Calculated properties

Mn2Ni4InSb (R-3m) by PET-OMat-S (machine-learned potential) => Hill-averaged shear modulus GH 29.25 GPa, isotropic Young's modulus in the Voigt–Reuss–Hill (VRH) scheme 81.76 GPa, elastic stiffness coefficient c11 212.5 GPa, elastic stiffness coefficient c12 106.2 GPa, elastic stiffness coefficient c13 80.79 GPa, elastic stiffness coefficient c33 239.0 GPa